Calculated properties

* LiNbTe2 in P6_3/mmc, No. 194: PET-OMat-S (machine-learned potential) heat of formation -0.7 eV/atom
* Tl3InP2Bi2 in C2, No. 5: DFT (r2SCAN) heat of formation 0.1 eV/atom
* Cd2HgSTe2 in Imm2, No. 44: DFT (LDA) heat of formation -0.3 eV/atom
* HgPb3Se3Te in R3m, No. 160: mBEEF heat of formation -0.3 eV/atom
* Na2CrOCl5 in Cm: hybrid DFT (HSE06) heat of formation -1.4 eV/atom
* MgZn5CdTe7 in Cm: r2SCAN+rVV10 heat of formation -0.6 eV/atom
* MgZnGe2O6 in R3, No. 146: DFT (PBEsol) heat of formation -2.0 eV/atom
* GeSn2 in P3m1, No. 156: r2SCAN+SOC heat of formation 0.1 eV/atom
* Ti5Mo4Al in P4/mmm: MACE-MPA-0 (machine-learned potential) heat of formation -0.2 eV/atom
* In3Al3As5Sb in Cm, No. 8: optB88-vdW (remark: doubtful: it includes the strain energy of another functional's geometry) heat of formation -0.3 eV/atom
* ordered GeTe0.25Se0.75 in R3m, No. 160: PET-OMAD-S (machine-learned potential) heat of formation -0.2 eV/atom
* ZrPdP in P-62m, No. 189: DFT (PBEsol) heat of formation -1.2 eV/atom
* Mg4TaNbN6 in C2: PET-OMat-S (machine-learned potential) heat of formation -1.1 eV/atom
* La2Y2Ge2O in I4/mmm, No. 139: SevenNet-l3i5 (machine-learned potential) heat of formation -1.5 eV/atom
* CaPdCuP2 in I-4m2, No. 119: WC heat of formation -0.8 eV/atom
* L21 NbNi2Sn: rSCAN (remark: doubtful: it includes the strain energy of another functional's geometry) heat of formation -0.2 eV/atom